When Ta3AgAu [I4mm] is calculated with r2SCAN meta-GGA, the density is 16.07 g/cm³, the mean distance to the nearest neighbour is 2.827 Å, the mean distance from Au to its 14 nearest neighbours is 3.023 Å and the mean distance from Ag to its 14 nearest neighbours is 3.027 Å.
When ZrTiSnSe6 [P3m1] (+1.5% [0001] uniaxial strain, lateral dimensions fixed) is calculated with HSE06+D3, the calculated smallest direct gap is 0.923 eV, the energy relative to the unstrained cell is 0.282 meV/atom and the uniaxial stress, positive in tension is 0.297 GPa.
We ran DFT (PBEsol) on W3GeO8 [Immm] and found that its transverse speed of sound in a polycrystal is 3.225 km/s and its elastic Debye temperature is 488.5 K.
We ran DFT (PBEsol) on AgCd2AlS4 [I-42m] and found that its volume is 22.6 Å³ per atom.